* α-quartz silica, nearest-neighbor N_O–Cu_i pair, charge -1, spin 1/2, about C1 symmetry, nucleus: Cu with 1 N at 1.90 Å, 1 Si at 2.31 Å and 1 O at 2.36 Å, part of the defect and with the most spin: DD-PBE0 on HSE06 geometries (remark: this charge is never the stable one) site spin magnetisation (Voronoi-cell integration) 0.302 electrons